Calculated properties

Q: What does ωB97M-V//ωB97X-D3(BJ) give for the gas-phase dissociative electron attachment e⁻ + nPrSH → CH3CH2CH2S⁻ + H (parent molecule: 1-propanethiol) (remark: not checked against measurements)?
A: The thermodynamic threshold energy at 0 K is 1.76 eV.

Task: estimate the r²SCAN-D4/SMD//B3LYP-D4 result for the aqueous cleavage of the Si-O bond of Si(CH3)2(OH)-OSi(OH)3 (a cluster model of a low-k organosilicate) by H3PO4 (3 further explicit waters, etchant at 1 mol/L, direct path with no adduct) (remark: this method missed its lab check).
Answer: activation free energy with respect to the isolated reactants at 25 °C (Si–O scission with new Si–O bond formation and 2 H transfers) 89.8 kJ mol⁻¹ and ΔGPC relative to isolated reactants (T = 25 °C) 8.1 kJ mol⁻¹

Task: estimate the r²SCAN+rVV10 result for acetone adsorbed on W(110), with half a layer of O in threefold hollows (2×1) (non-dissociative adsorption, θ = 0.88 nm⁻²) (remark: not checked against measurements).
Answer: adsorption energy E_ads (negative = exothermic) -1.25 eV

Task: estimate the DFT-r2SCAN result for H interstitial near the amorphous ZrO2/amorphous Al2O3 interface (on the a-ZrO2 side, 2.8 Å from interface 1, bonds: 1 O at charge +1, 2 Zr at charge -1, Fermi level at the valence band maximum of a-ZrO2, chemical potential from H2 molecules) (remark: one site in one model; not checked against measurements).
Answer: defect formation energy E_f for q = -1 3.70 eV

Task: estimate the rev-vdW-DF2 on r²SCAN+rVV10 geometries result for the reaction Si-O + H2O → Si-OH + H-O of one molecule with one Si-O bond in porous organosilicate glass (SiCOH) with two methyl groups to three Si (modelled as Si27C18O45H54) (at one 1.63 Å bond picked as typical, with the attacked Si bonded to 3 O and 1 C, and the leaving O to 2 Si at an angle of 133° to the bond) (remark: the same calculation in r2SCAN+rVV10 missed its lab check on reaction energies; the glass is a bond-switching model).
Answer: energy of the product minus that of the free molecule plus the empty glass 0.03 eV

Q: What does r²SCAN+rVV10 give for P42/nmc tetragonal ZrO2:(Sc,F), Sc on 3.12% of cation sites, F on 1.56% of anion sites (zero stress, one Zr31ScO63F special quasirandom structure (SQS)) (remark: not checked against measurements)?
A: The shortest edge length of the pseudo-cubic unit cell is 5.082 Å, the intermediate axis length of the pseudocubic unit cell is 5.082 Å and the largest of the three pseudocubic cell lengths is 5.200 Å.

Q: What does PBEsol ΔSCF on r²SCAN+rVV10 geometries give for a C atom (in C7H9O2Si; bonded to 2 C and Si) of the adsorbed product of the step O-SiPh(OMe)2* + H2O → O-SiPh(OH)(OMe)* + MeOH (earlier: SiPh(OMe)3 binds at O-H and loses OMe as MeOH) on (101) face of alpha-cristobalite SiO2 carrying 4.9 hydroxyls per square nanometre as single silanols (adsorbed at a surface density of 0.61 × 10¹⁴ per cm²) (remark: not checked against measurements; the product may have lower forms)?
A: The core-level C 1s binding-energy shift (relative to C bonded to 2 C and Si in gaseous SiPh(OMe)3) is 0.08 eV.

Q: What does scalar-relativistic ωB97M-V give for an isolated system of one neutral bromine atom and one neutral technetium atom (lowest state found, impact parameter b = 0, vs. Ecm) (remark: not checked against measurements)?
A: The turning-point distance for a collision energy of 1000 eV is 0.636 Å and the turning-point distance for a collision energy of 3000 eV is 0.4587 Å.